{"compound": "CdZnAl4O8", "space_group": "F-43m", "system": "Ge substituting for Al, 25% Ge", "method": "DFT-LDA", "theoretical maximum bandgap in the neighbourhood of the Fermi energy [eV]": 1.979, "theoretical HOMO-LUMO gap [eV]": 0.000}